Q: What does LDA give for trigonal ZrHfS3Te (space group P3m1, #156) (-0.5% (0001) biaxial strain)?
A: The calculated energy band gap is 0.0 eV.

Q: What does TPSSh give for LiIrSe2 (space group P-3m1) (on the lattice of LiIrS2)?
A: The calculated energy band gap is 1.3 eV.

Q: What does DSH give for rhombohedral Ag2SnCl6 (silver tin chloride) (space group R-3, #148)?
A: The calculated energy band gap is 5.0 eV.

Task: estimate the GW (G₀W₀@r2SCAN) result for rhombohedral Sr3Y4O9 (strontium yttrium oxide) (space group R3, #146).
Answer: calculated energy band gap 5.2 eV